Calculated properties

YMgInCl₆ [P-31c, trigonal] | r²SCAN+SOC | r2SCAN gap with the coupling: 3.81 eV
C₁₀H₁₈BF₃NO₃PS [P-1, triclinic] | r²SCAN+SOC | r2SCAN gap with the coupling: 3.70 eV
AgScTe2 [P-421m] | r²SCAN+SOC | r2SCAN gap with the coupling: 0.53 eV
NaAlH₂ [Pm, monoclinic] | r²SCAN+SOC | r2SCAN gap with the coupling: 0.96 eV